First-principles data

Crystal	Symmetry	Case	Functional	Remark	Result
monoclinic Ga2O3	-	vanadium-for-Ga substitution, most favourable atomic arrangement for each defect charge	DD-r²SCAN	not checked against measurements	lowest principal value of the elastic dipole (positive if it expands the crystal) (charge +2, Fermi level at the valence band top) 1.7 eV; middle principal value of the elastic dipole (positive if it expands the crystal) (charge +2, Fermi level at the valence band top) 1.8 eV; highest principal value of the elastic dipole (positive if it expands the crystal) (charge +2, Fermi level at the valence band top) 3.7 eV
zircon-type HfSiO4	-	F-for-O substitution neighboring a La-for-Hf substitution, most favourable atomic arrangement for each defect charge	DFT-r2SCAN	not checked against measurements	lowest principal value of the elastic dipole (positive if it expands the crystal) (charge 0) 23.8 eV; middle principal value of the elastic dipole (positive if it expands the crystal) (charge 0) 25.7 eV; highest principal value of the elastic dipole (positive if it expands the crystal) (charge 0) 28.5 eV
anatase TiO2	I41/amd	interstitial Br, in the lowest form on its migration path	DFT-PBEsol	not checked against measurements	lowest principal value of the elastic dipole (positive if it expands the crystal) (charge +1, Fermi level at the valence band top) 12.5 eV; middle principal value of the elastic dipole (positive if it expands the crystal) (charge +1, Fermi level at the valence band top) 15.4 eV; highest principal value of the elastic dipole (positive if it expands the crystal) (charge +1, Fermi level at the valence band top) 16.0 eV
wurtzite GaN	P63mc	Cd on Ga's site next to Mg on Ga's site, in its lowest form at each charge	DD-r²SCAN	the pair may not be bound; not checked against measurements	lowest principal value of the elastic dipole (positive if it expands the crystal) (charge -2, Fermi level at the valence band top) 14.6 eV; middle principal value of the elastic dipole (positive if it expands the crystal) (charge -2, Fermi level at the valence band top) 14.9 eV; highest principal value of the elastic dipole (positive if it expands the crystal) (charge -2, Fermi level at the valence band top) 18.1 eV